CsGaSe<sub>2</sub> (space group C2/c, No. 15), Bi<sub>Se</sub>, 1 in 16 / DFT (PBEsol) / substitution energy 2.41 eV
Sr<sub>2</sub>ZnSb<sub>2</sub> (space group Ibam, No. 72), Sn<sub>Sb</sub>, 1 in 12 / DFT (r2SCAN) / substitution energy 1.51 eV
Sr<sub>2</sub>PbSnO<sub>6</sub> (space group P2<sub>1</sub>/c, No. 14), Sb<sub>Pb</sub>, 1 in 4 / WC / substitution energy -1.74 eV
Pd<sub>2</sub>Cu<sub>3</sub> (space group C2/m, No. 12), Au<sub>Pd</sub>, 1 in 12 / DFT (r2SCAN) / substitution energy 0.13 eV
A15 Cr<sub>3</sub>Pt, Sn<sub>Pt</sub>, 1 in 8 / vdW-DF2 (remark: doubtful: it includes the strain energy of another functional's geometry) / substitution energy 1.39 eV
Al<sub>3</sub>GaSb<sub>3</sub>As (space group R3m, No. 160), Pb<sub>Ga</sub>, 1 in 4 / DFT (r2SCAN) / substitution energy 1.24 eV
mitrofanovite Pt<sub>3</sub>Te<sub>4</sub> (space group R-3m, No. 166), Se<sub>Te</sub> (site 1 of 2), 1 in 16 / PET-OMat-S (machine-learned potential) / substitution energy 0.12 eV
Rb2KCoH6 (space group Fm-3m), Ca substituting for Rb, 1 in 8 / SCAN (remark: doubtful: it includes the strain energy of another functional's geometry) / substitution energy 0.72 eV